Crystal; Symmetry; System; Functional; Remark; Result; measured
Pb3O4; Pbam, #55; gadolinium at the lead position (Gd_Pb) (site 1 of 2), 1 in every 12 substituted; DFT-r2SCAN; doubtful; "net spin magnetization integrated over the cell 6.345 Bohr magnetons; highest spin moment of any atom 6.902 Bohr magnetons"; -
TiSi; Cmmm, #65; (100) face, 12.6 Å thick film; r2SCAN+rVV10; doubtful; D(E) averaged from about 0.2 eV below to about 0.2 eV above EF 0.554 states/eV per atom; -
ScTa2Ru; Immm; (010) surface, 9.0 Å film; v2-sregTM; -; D(E) averaged from about 0.2 eV below to about 0.2 eV above EF 0.882 states/eV per atom; -
Ca2SnBi4; I4/mmm; -; DFT (LDA); -; D(E) averaged from about 0.4 eV below to about 0.4 eV above EF 0.477 states/eV per atom; -
CrAl12; -; (001) surface slab, thickness ≈ 8 Å, Ga substituted for the outermost Al; DFT-r2SCAN; doubtful; total magnetic moment per atom 0.13 Bohr magnetons per atom; -
RbSr2BiO5; Immm, #71; -; DFT-HSE06; -; computed energy band gap 2.94 eV; -
SrCuInSe3; P2_1/m, #11; (010) face, 8.1 Å thick film; HISS+SOC; -; computed energy band gap 2.59 eV; -
CsK2Sb; Fm-3m, #225; (110) face, 9.1 Å thick film; HSEsol; -; computed energy band gap 0.53 eV; CsK2Sb (cubic, Fm-3m): band gap = 1.0 eV (p-type photocathode)
Ba2La2ZnW2O12; R-3, #148; tantalum at the tungsten position (Ta_W), 1 in every 4 substituted; DFT-r2SCAN; -; "net spin magnetization integrated over the cell 0.996 Bohr magnetons; highest spin moment of any atom 0.143 Bohr magnetons"; -
Pb7Se6Te; C2/m, #12; -; DFT-PBEsol; -; cell volume per atom 29.1 Å³ per atom; -
Li4LaSb3O8; I4mm; -; mBJ; -; CBM effective mass 0.28 mₑ; -
Ba3Mg2Cu2Sb4; P-3m1, #164; neutral antimony-site vacancy (V_Sb) (4-fold site), vs. pure elements, 44 atoms/cell; r2SCAN+D3(BJ); -; defect formation enthalpy ΔHf 3.73 eV; -